According to DFT-LDA, a neutral Na antisite on the Li site (Na(Li)) in monoclinic ordered Na0.5Li0.5AlO2 (space group C2/m) (vs. pure elements, 32 atoms/cell) (remark: doubtful: it includes the strain energy of another functional's geometry) has a formation energy of 0.58 eV.

According to GGA-PBE, a neutral Pt monovacancy (V(Pt)) in rhombohedral Mg1 O2 Pt1 (space group R-3m) (vs. pure elements, 28 atoms/cell) has a formation energy of 3.90 eV.

At the SevenNet-0 (machine-learned potential) level, a neutral C monovacancy (V(C)) (site 1 of 5) in monoclinic C5 Hf1 Nb2 Ta2 (space group Cm) (vs. pure elements, 30 atoms/cell) shows a formation energy of 0.88 eV.

According to r²SCAN+rVV10, a neutral B vacancy (3-fold site) in B2CSe (space group R3m) (28-atom cell, from the pure elements) (remark: doubtful: it includes the strain energy of another functional's geometry) has a formation energy of 2.88 eV.

According to GGA-PBEsol, a neutral Bi antisite on the Te site (Bi(Te)) (next to 1 Bi and 2 Sb) in a sheet of Bi1 Sb1 Te3 (vs. pure elements, 20 atoms/cell) (remark: doubtful: it includes the strain energy of another functional's geometry) has a formation energy of 0.96 eV.

According to GGA-PBE, a neutral Sn vacancy (site 2 of 2) in AuCu2Sn (space group Amm2) (32-atom cell, from the pure elements) has a formation energy of 0.49 eV.

At the GGA-PBEsol level, a neutral Al monovacancy (V(Al)) (site 1 of 3) in orthorhombic Al5 As6 Ga1 (space group Pmm2) (vs. pure elements, 24 atoms/cell) shows a formation energy of 3.91 eV.

At the PET-MAD-S 1.6 (machine-learned potential) level, a neutral Se antisite on the S site (Se(S)) (site 2 of 2) in monoclinic ordered LiInSe0.5S1.5 (space group C2) (vs. pure elements, 48 atoms/cell) shows a formation energy of 0.24 eV.

At the DFT-LDA level, a neutral Se monovacancy (V(Se)) in trigonal Mn1 Se1 (space group P-3m1) (Se-rich limit, 36-atom supercell) (remark: doubtful: it includes the strain energy of another functional's geometry) shows a formation energy of 3.66 eV.

At the GGA-PBE level, a neutral Li antisite on the Al site (Li(Al)) in monoclinic Al1 Li2 O4 V1 (space group P2/m) (vs. pure elements, 32 atoms/cell) shows a formation energy of 0.85 eV.

At the PET-OMat-S (machine-learned potential) level, a neutral Si antisite on the C site (Si(C)) in 2H-SiC (C-rich limit, 36-atom supercell) shows a formation energy of 4.52 eV.

At the MACE-MPA-0 (machine-learned potential) level, a neutral Mg monovacancy (V(Mg)) in tetragonal Bi1 K1 Mg1 (space group P4/nmm) (vs. pure elements, 24 atoms/cell) shows a formation energy of 1.72 eV.

According to GGA-PBE, a neutral N antisite on the C site (N(C)) (site 2 of 2) in rhombohedral C3 Hf4 N1 (space group R-3m) (vs. pure elements, 32 atoms/cell) has a formation energy of -1.78 eV.

According to r²SCAN, a neutral native Ta interstitial (Ta(i)) in hexagonal Mo1 Se4 Ta1 (space group P-6m2) (vs. pure elements, 24 atoms/cell) (remark: doubtful: it includes the strain energy of another functional's geometry) has a formation energy of 1.18 eV.

According to GGA-PBE, a neutral Cu monovacancy (V(Cu)) in tetragonal Cu1 In2 Li1 Se4 (space group I-4) (vs. pure elements, 32 atoms/cell) (remark: doubtful: it includes the strain energy of another functional's geometry) has a formation energy of 0.40 eV.

At the SevenNet-l3i5 (machine-learned potential) level, a neutral Li interstitial in Ba2LaTaO6 (space group R-3) (30-atom cell, from the pure elements) shows a formation energy of 1.07 eV.